- β-Si3N4(0001) with 6.0 F and 6.0 NH per nm², surface F atom (bonded to Si; level with the surface's top heavy atom; one of 9 alike): r²SCAN on r²SCAN+rVV10 geometries ground-state Bader charge of F -0.86 e, Bader charge on core-ionised F, counting the hole's positive charge -0.03 e
- amorphous multicomponent oxide with In, Ga and Zn cations in a mole ratio of 2:1:1, O atom (bonded to 3 In; 3.53 Å from the defect) at an O vacancy holding two H (charge 0; as two H on metals; the missing O was bonded to 3 In and 1 Zn; nearest metals In at 2.0 Å, In at 2.2 Å, In at 2.3 Å, Zn at 3.1 Å and Ga at 3.6 Å): r²SCAN (remark: not checked against measurements; a learned potential made the glass; with the core hole its sign may differ) initial-state oxygen 1s core-electron binding energy minus its mean value in the film without defects -0.22 eV, initial-state contribution to the O 1s binding energy shift, referenced to the same atom with no defect present 0.11 eV
- gaseous Ga(NCO), name: (isocyanato)gallium: binary-encounter-Bethe (BEB) theory on Hartree-Fock orbitals with an ωB97M-V threshold (remark: not checked against measurements) total ionisation cross section σ_ion for 12 eV electrons 0.260 Å², total ionisation cross section σ_ion for 15 eV electrons 1.09 Å², total ionisation cross section σ_ion for 20 eV electrons 2.41 Å², total ionisation cross section σ_ion for 30 eV electrons 4.52 Å², total ionisation cross section σ_ion for 50 eV electrons 6.41 Å², total ionisation cross section σ_ion for 70 eV electrons 6.99 Å²
- monoclinic zirconia, La atom occupying a Zr lattice site (La_Zr), charge 0, spin 1/2, about C1 symmetry, nucleus: Zr with 7 O at 2.06 to 2.26 Å, 6.83 Å from the atom with the most spin: PBEsol on HSE06 geometries (remark: a lower, rearranged state exists) e²qQ/h (⁹¹Zr) -21.8 MHz, local spin population from Voronoi analysis 0.000 electrons
- quartz (silica) (P3_221, No. 154), defect pair of a C atom occupying an O lattice site and a F interstitial defect (C_O–F_i), q = +1, point group C1: PBEsol at r²SCAN's lattice length of the defect's F-C bond 1.283 angstrom
- gaseous CaO, name: calcium monoxide: ωB97M-V//ωB97X-D3(BJ) contribution of oxygen 2p atomic orbitals to the molecular orbital that loses an electron on vertical ionization 84 %, share of the vertical-ionization hole orbital not accounted for by the isolated atoms' occupied shells 11 %, r_rms (ionized orbital, vertical ionization) 1.3 angstrom
- the gas-phase dissociative ionization e⁻ + MoOF4 → MoOF3 + F⁺ + 2 e⁻: PBE0-D3(BJ)//ωB97X-D3(BJ) (remark: not checked against measurements) thermochemical reaction threshold ΔE(0 K) 21.72 eV
- single Mo adatom on the W(110) surface whose outermost layer is one-quarter Si: RPBE (remark: not checked against measurements; the added element's arrangement is assumed) hopping barrier along the easiest diffusion direction 1.120 eV, exchange diffusion barrier with a surface atom 0.557 eV
- HZO (Pc, No. 7), La atom occupying a Zr lattice site (La_Zr), polar orthorhombic phase, Hf and Zr in alternate (001) planes, charge 0, spin 1/2, about C1 symmetry, nucleus: Zr with 7 O at 2.02 to 2.28 Å, 2.12 Å from the atom with the most spin: HSE06 (remark: a lower, rearranged state exists; the isotropic part is numerically unsure by about 3 MHz; the isotropic part lacks core polarization) ⁹¹Zr isotropic hyperfine coupling constant 15.7 MHz
- an isolated pair of neutral Ge and Hf atoms, lowest electronic state found, spin-unrestricted: scalar-relativistic r²SCAN expectation value of S² at a separation of 1.4 Å 0.80, expectation value of S² at a separation of 1.5 Å 0.65, expectation value of S² at a separation of 1.6 Å 0.51, expectation value of S² at a separation of 1.8 Å 0.57, expectation value of S² at a separation of 2 Å 0.30, expectation value of S² at a separation of 2.2 Å 0.00
- single Cl atom interacting with a free-standing graphene sheet with one C vacancy: RPBE-D3(0) on r²SCAN+rVV10 geometries (remark: r2SCAN+rVV10 missed the one such barrier measured; partly strain, at r2SCAN+rVV10's lattice constant) E(TS) − E(sheet) − E(free atom) for passage through the sheet 1.44 eV, energy relative to ½ Cl2 (at the transition state for passing through) 2.74 eV
- GaPt3 (P4/mbm, No. 127), relaxed using the r2SCAN functional: HSE06 a-axis ρ₀λ figure of merit in the constant-mean-free-path approximation 13.3 ×10⁻¹⁶ Ω m², resistivity–mean free path product for transport along c, constant-λ approximation 20.2 ×10⁻¹⁶ Ω m², ρλ product (constant mean free path, from the direction-averaged conductivity) 15.0 ×10⁻¹⁶ Ω m²
- reaction MoCl* → Mo* + Cl* on Mo/Si-terminated tetragonal MoSi2(110): harmonic transition-state theory on RPBE//rev-vdW-DF2 log10 k_fwd (s⁻¹) at 200 °C 1.0, log10 k_fwd (s⁻¹) at 300 °C 3.0, log10 k_fwd (s⁻¹) at 400 °C 4.4, log10 kb (s⁻¹ per site, unit coverages) at 300 °C 10.9
- rutile titanium dioxide, Cu atom occupying a Ti lattice site (Cu_Ti): r²SCAN with HSE06 band edges (remark: this method missed its lab check on levels) zero-phonon line energy E_ZPL for capture of an electron by the defect with charge -1 2.00 eV, lattice reorganization energy λ (e⁻ capture, initial q = -1) 0.65 eV, avg. phonon energy (e⁻ capture at q = -1) 79 meV, Huang–Rhys factor S (lower bound, electron capture, q = -1) 8.2, classical barrier for nonradiative electron capture in the -1 charge state 0.70 eV, emission FWHM at 300 K for electron capture in charge state -1 0.56 eV
- amorphous multicomponent oxide with In, Ga and Zn cations in a mole ratio of 4:1:1, O atom (bonded to 2 In, 1 Ga and 1 Zn at 2.00 to 2.30 Å), quenched structure 3, no defects: LAK on r²SCAN geometries (remark: such values missed their lab check; a learned potential made the glass) ¹⁷O QCC (C_Q) 1.56 MHz
- gaseous InCl2(OEt), name: dichloro(ethoxo)indium: ωB97X-D3(BJ) zero-point energy 1.979 eV
- rock-salt magnesium oxide, In atom occupying a Mg lattice site (In_Mg), μi = μi(pure element) for every species: r²SCAN with HSE06 band edges (remark: not checked against measurements) defect formation enthalpy with the Fermi energy at midgap 3.59 eV, favoured charge state with the Fermi energy at the middle of the band gap 1 e
- Al(C2H5)3* → Al(C2H5)2* + C2H5* on Al/Sc-terminated Al3Sc(111): harmonic transition-state theory on r²SCAN+rVV10//rev-vdW-DF2 (remark: the same calculation in rev-vdW-DF2 missed its lab check on barriers) log10 k_fwd (s⁻¹) at 200 °C 10.6, log10 k_fwd (s⁻¹) at 300 °C 10.9, log10 k_fwd (s⁻¹) at 400 °C 11.0, log10 kb (s⁻¹ per site, unit coverages) at 300 °C 7.3, log₁₀ of the surface reaction probability per collision from the gas phase at 300 °C 0.0
- the gas-phase ion-pair formation e⁻ + ZrH3(SH) → ZrH3⁺ + SH⁻ + e⁻: CCSD(T)//ωB97X-D3(BJ) (remark: not checked against measurements) thermochemical reaction threshold ΔE(0 K) 9.23 eV
- low-density amorphous structure of InGaZnO4 at 5.24 grams per cubic centimetre, O atom (bonded to 2 In and 1 Zn; 3.95 Å from the defect) at an O vacancy holding two H (charge +2; as one H on metal and a hydroxyl; the missing O was bonded to 2 Ga and 1 Zn; nearest metals Ga at 1.7 Å, Ga at 1.9 Å, In at 4.0 Å, Ga at 4.0 Å and Zn at 4.2 Å): LAK on r²SCAN geometries (remark: such values missed their lab check; a learned potential made the glass) ¹⁷O QCC (C_Q) 4.84 MHz
- Al (Fm-3m), in compression along [110], other stresses relaxed: RPBE compressive load per unit instantaneous area at 12% axial shortening 22.6 GPa
- 2×1 reconstruction of the clean Ge(001) surface, reaction NH3(g) → NH2* + H* (dissociative adsorption) at the two atoms of one dimer (bare Ge and bare Ge), surface supercell of 2.56 nm²: RPBE//r²SCAN+rVV10 (remark: not checked against measurements) adsorption energy before reaction (negative if bound) -0.63 eV, energy of reaction, from isolated reactants to product -0.31 eV
- gas-phase dissociation HfCp(NH2)3⁺ → Hf(NH2)3 + Cp⁺: ωB97M-V//ωB97X-D3(BJ) (remark: not checked against measurements) E_diss at 0 K 4.81 eV
- thermal ALD of RuAl on Al-terminated RuAl(100) from Ru(tmm)(CO)3, then AlH(CH3)2, doses: 10 Pa for 2 s then 100 Pa for 10 s, with 5 s purges, tmm: trimethylenemethane: a mean-field microkinetic model on rev-vdW-DF2 (worse than guessing on published processes) (remark: this model missed its lab check; growth from the precursor alone may be false; the model has no sink for the precursor's carbon, so any that stays limits growth; no growth of RuAl, with solid C favoured; that may be false, as this functional puts deposition too far uphill) net per-cycle Al growth at 100 °C 0.00 atoms/nm², net per-cycle Ru growth at 100 °C 0.00 atoms/nm²